{"compound": "(11-20)-oriented NbAu2 surface", "space_group": "P6/mmm", "system": "4.6 Å thick", "method": "DFT-HSE06", "remark": "doubtful: it includes the strain energy of another functional's geometry", "surface energy [J/m²]": 1.48}
{"compound": "(010)-oriented Ga2AlP3 surface", "space_group": "Cc", "system": "17.3 Å thick", "method": "DFT-PBEsol", "surface energy [J/m²]": 0.98}
{"compound": "(001)-oriented YBiO4 surface", "space_group": "P2/c", "system": "8.2 Å thick", "method": "HISS", "electron affinity [eV]": 5.59}
{"compound": "(110)-oriented Sr4RhAg2 surface", "space_group": "C2/m", "system": "8.8 Å thick", "method": "SOGGA", "work function [eV]": 2.44}
{"compound": "(010)-oriented ordered K0.5Na0.5C surface", "space_group": "Pnma", "system": "8.2 Å thick", "method": "DFT-PBEsol", "surface energy [J/m²]": 0.46}
{"compound": "SrInN", "space_group": "P4/nmm", "system": "(100) surface, 9.6 Å film", "method": "PET-MAD-S 1.6 (machine-learned potential)", "surface energy [J/m²]": 0.92}
{"compound": "ordered Mg0.5Zn0.5Ge2O5", "space_group": "C2", "method": "DFT-HSE06", "density [g/cm³]": 4.981, "mean distance to the nearest neighbour [Å]": 1.793, "lattice constant a [Å]": 7.201, "lattice constant b [Å]": 8.149, "lattice constant c [Å]": 7.011, "β of the conventional cell [°]": 118.9}
{"compound": "(10-10)-oriented Sc2RhGa3 surface", "space_group": "P63/mmc", "system": "4.5 Å thick", "method": "HSE12s", "remark": "doubtful: it includes the strain energy of another functional's geometry", "surface energy [J/m²]": 1.39}
{"compound": "Zr7TaC4", "space_group": "P3m1", "method": "HSEsol", "volume [Å³ per atom]": 16.4}
{"compound": "(010)-oriented Si3Ge2Sn surface", "space_group": "Cm", "system": "H-terminated 8.0 Å slab", "method": "DFT-PBEsol", "ionization potential [eV]": 4.54}
{"compound": "InGaSe3", "space_group": "P21/m", "system": "sheet, 4 layers", "method": "rVV10", "hole mass (harmonic mean over directions) [m_e]": 0.413}
{"compound": "Pt3Au", "space_group": "Cmmm", "system": "Ag_Au, 1/8 substitution", "method": "DFT-r2SCAN", "lattice constant a [Å]": 5.621, "lattice constant b [Å]": 8.033, "lattice constant c [Å]": 2.799, "mean distance from the doped site to its 12 nearest neighbours [Å]": 2.810, "change in volume per atom [%]": -0.138}
{"compound": "Sc7Ge2Te2", "space_group": "Imm2", "system": "Ge_i×, vs. pure elements, 33 atoms/cell", "method": "DFT-r2SCAN", "formation energy [eV]": -0.08}
{"compound": "Mg3Y3AuAgCu", "space_group": "P3", "system": "neutral Cu-on-Mg antisite, 27-atom cell", "method": "DFT-HSE06", "density of states within about 0.4 eV of the Fermi level [states/eV per atom]": 0.654}
{"compound": "ordered Mg0.5Zn0.5O", "space_group": "P3m1", "system": "Ag_Mg (site 2 of 3), 1/9 substitution", "method": "DFT-PBEsol", "substitution energy [eV]": 6.52}
{"compound": "SrGe2P2", "space_group": "R-3m", "system": "sheet, 2 layers", "method": "HISS", "remark": "doubtful: this k-mesh is coarse for a metal", "ionization potential [eV]": 4.11}
{"compound": "RbK2PtO4", "space_group": "I-4m2", "method": "DFT-r2SCAN", "lattice constant a [Å]": 6.363, "lattice constant c [Å]": 7.180, "density [g/cm³]": 4.830, "mean distance to the nearest neighbour [Å]": 2.228, "shortest distance between two atoms [Å]": 1.880}
{"compound": "Nb5B2As", "space_group": "Fmmm", "system": "neutral Nb vacancy (14-fold site), 32-atom cell", "method": "HSE03", "density of states within about 0.4 eV of the Fermi level [states/eV per atom]": 0.349}
{"compound": "RhSn2", "space_group": "I4/mcm", "method": "DFT-HSE06", "calculated band gap [eV]": 0.00, "experiment": "band gap = 0 eV (C16, a metal, no gap)"}
{"compound": "KICl2 (potassium iododichloride)", "space_group": "C2/c", "system": "V_I×, vs. pure elements, 32 atoms/cell", "method": "DFT-PBEsol", "formation energy [eV]": 1.64}
{"compound": "hexagonal pentaniobium trisilicide", "system": "Hf_Nb (8-fold site), Hf doping level: 10%", "method": "WC", "density of states within about 0.4 eV of the Fermi level [states/eV per atom]": 0.756}
{"compound": "(100)-oriented Ti4Nb4Ir surface", "space_group": "I4/mmm", "system": "9.6 Å thick", "method": "DFT-PBEsol", "density of states within about 0.2 eV of the Fermi level [states/eV per atom]": 1.171}
{"compound": "ScSi2NbO8", "space_group": "I-4", "system": "F_i×, 48-atom host supercell", "method": "r2SCAN50", "remark": "doubtful", "calculated widest gap near the Fermi level [eV]": 6.081}
{"compound": "GeBi4Te7", "space_group": "P-3m1", "system": "Mg_Bi (site 1 of 2), 1/12 substitution", "method": "DFT (LDA)", "remark": "doubtful: it includes the strain energy of another functional's geometry", "substitution energy [eV]": -0.65}
{"compound": "Ga3Al5Sb8", "space_group": "R3m", "system": "neutral Sb interstitial, 48-atom cell, from the pure elements", "method": "r2SCAN+D3(BJ)-ATM", "formation energy [eV]": 3.41}
{"compound": "ordered CsMg0.5Cd0.5P", "space_group": "P-4m2", "system": "V_P×, vs. pure elements, 24 atoms/cell", "method": "DFT-HSE06", "remark": "doubtful: it includes the strain energy of another functional's geometry", "formation energy [eV]": 2.95}
{"compound": "YGe2TaO8", "space_group": "I-4", "system": "neutral Ge vacancy (site 2 of 2), 24-atom cell", "method": "vdW-DF-cx", "net spin moment of the cell [μB]": 4, "largest spin moment on one atom [μB]": 0.738}
{"compound": "PdAu3In3Sn3", "space_group": "P3m1", "method": "DFT-r2SCAN", "lattice constant a [Å]": 4.458, "lattice constant c [Å]": 13.33, "density [g/cm³]": 10.12, "mean distance to the nearest neighbour [Å]": 2.780, "shortest distance between two atoms [Å]": 2.719}
{"compound": "(100)-oriented ordered PbS0.8Te0.2 surface", "space_group": "Immm", "system": "8.5 Å thick", "method": "N12-SX", "calculated smallest direct gap [eV]": 1.331}
{"compound": "(100)-oriented BaRh2GeP surface", "space_group": "I4mm", "system": "8.0 Å thick", "method": "DFT-r2SCAN", "density of states within about 0.2 eV of the Fermi level [states/eV per atom]": 0.445}
{"compound": "Ca2Pd3AuSi4", "space_group": "P-4m2", "method": "r2SCAN+SOC", "density of states within about 0.4 eV of the Fermi level [states/eV per atom]": 0.443}
{"compound": "MgSc2SnO6", "space_group": "R3", "system": "Ag_Mg, 1/4 substitution", "method": "DFT (LDA)", "remark": "doubtful: it includes the strain energy of another functional's geometry", "substitution energy [eV]": 6.80}